At the r²SCAN level, HfSb in Cmcm shows a shear modulus of 64 GPa and a Young's modulus of 159 GPa.
At the r²SCAN+rVV10 level, Hf₃Ni₄As₄ in Immm, No. 71 shows a shear modulus of 66 GPa and a Young's modulus of 176 GPa.
According to r²SCAN, Sr3Cu2Fe2O5Se2 in I4/mmm has a shear modulus of 49 GPa and a Young's modulus of 125 GPa.
At the r²SCAN+rVV10 level, WRu₃ in P6̄m2, No. 187 shows a shear modulus of 150 GPa and a Young's modulus of 392 GPa.
At the r²SCAN+rVV10 level, SnBi2Se in R-3m shows a shear modulus of 35 GPa and a Young's modulus of 87 GPa.
At the r²SCAN level, HfV₄₇N₂₄ in Cm, No. 8 shows a shear modulus of 150 GPa and a Young's modulus of 382 GPa.
At the r²SCAN level, Pt₃Sn₂ in Cmcm, No. 63 shows a shear modulus of 42 GPa and a Young's modulus of 115 GPa.
At the r²SCAN level, CuHg₂GaSe₄ in I4̄, No. 82 shows a shear modulus of 21 GPa and a Young's modulus of 55 GPa.
According to r²SCAN, Y2ZnAl3 in Fmmm has a shear modulus of 62 GPa and a Young's modulus of 146 GPa.
According to r²SCAN, TlTi₃N₂ in P6₃/mmc, No. 194 has a shear modulus of 102 GPa and a Young's modulus of 256 GPa.
According to r²SCAN+rVV10, CoGa₁₅Bi₈P₈ in C2, No. 5 has a shear modulus of 33 GPa and a Young's modulus of 85 GPa.
According to r²SCAN+rVV10, ordered ZnSe₀.₈S₀.₂ in I4̄, No. 82 has a shear modulus of 31 GPa and a Young's modulus of 81 GPa.